Si(CH₃)₄ + AlH₃ → SiH(CH₃)₃ + AlH₂(CH₃) (gas-phase ligand exchange) by ωB97X-D3(BJ) => Si-C distance (reacting bond in the first reactant) 1.88 Å, Si-C Mayer bond order (reacting bond in the first reactant) 1.12, Hirshfeld charge on the Si in the first reactant 0.39 e, Al-H distance (reacting bond in the second reactant) 1.59 Å, Al-H Mayer bond order (reacting bond in the second reactant) 0.95, Hirshfeld charge on the Al in the second reactant 0.49 e
gaseous SiMe2(OSiH3)⁺, singlet, cation of: dimethyl(siloxo)silicon by ωB97X-D3(BJ) => Si-C distance (center to ligand) 1.820 Å, Si-O distance (center to ligand) 1.564 Å, C-Si-C angle (at the central atom) 123 degrees, smallest C-Si-O angle (at the central atom) 117 degrees, largest C-Si-O angle (at the central atom) 120 degrees